DFT results

We ran GGA-PBEsol on hexagonal NbMnPb (space group No. 189) and found that its average volume per atom is 18 Å³ per atom.
We ran PET-OMat-S (machine-learned potential) on rhombohedral ordered GeS₀.₅Se₀.₅ (space group No. 166) and found that its arithmetic mean of the Voigt and Reuss shear moduli is 33.91 GPa, its Hill Young's modulus EH is 85.01 GPa, its C11 is 102.0 GPa, its C12 is 28.84 GPa, its C13 is 43.25 GPa and its C33 is 82.95 GPa.